MnCoPtNi (Pmmm), under biaxial strain of +1.5% in the (001) plane by HSE06 => magnetization M 1.89 μ_B/atom
Ti2PtAl3 (Cmmm) by EAM (force field) (remark: doubtful: it relaxed to a cell whose proportions differ from the given one's by over 8%; without LO-TO splitting) => ω_max(Γ) 297 1/cm
Zr2V2C3Si (Imm2) by PBEsol => lowest zone-centre optic mode frequency (negative when imaginary) -84.76 1/cm
Rh4Ga3Ge (P4/mmm) by r2SCAN (remark: without LO-TO splitting) => ω_max(Γ) 237 1/cm
Li2Ba2ZrS5 (C2/m) by PBEsol => lowest zone-centre optic mode frequency (negative when imaginary) 46.65 1/cm
hexagonal CoNiP (P-62m) by LDA+SOC => density of electronic states g(E) within roughly 0.2 eV on either side of the Fermi level 0.675 states/eV per atom
Ca2CuO4 (I4/mmm) by PBEsol (remark: without LO-TO splitting) => ω_max(Γ) 671 1/cm
BaAuAs (P-6m2) by HSE06 => lowest zone-centre optic mode frequency (negative when imaginary) 73.69 1/cm
CaLa2InS (P4/mmm) by HSE06 => density of electronic states g(E) within roughly 0.2 eV on either side of the Fermi level 0.441 states/eV per atom, isotropic shear modulus μ (Hill approximation) 29.89 GPa, aggregate Young's modulus Y (VRH) 74.78 GPa, elastic stiffness coefficient c11 136.4 GPa, elastic stiffness coefficient c12 10.21 GPa, elastic stiffness coefficient c13 14.26 GPa
SrP (C2/m) by PBEsol => formation energy from the elements -0.88 eV/atom
SnBi4S7 (P-3m1) by vdW-DF-cx => formation energy from the elements -0.62 eV/atom
SrCaMnSeO6 (I-4) by HSE06 (remark: not the ground state; doubtful: the cell and its end members may not have kept one structure) => ΔE_mix vs. I4/m Sr2MnSeO6 and I4/m Ca2MnSeO6 7.737 meV/atom
Cd2Zn (C2/m) by WC (remark: doubtful) => avg. Fermi velocity v_F 13.03 10⁵ m/s
HfSe3 (P21/m) by HISS => theoretical smallest direct gap 1.646 eV
Sc2CrAuC (P4/mmm), under 4 GPa by HSE06 => average volume per atom 15.8 Å³ per atom
MgNbIrZn (F-43m) by r2SCAN (remark: without LO-TO splitting) => ω_max(Γ) 307 1/cm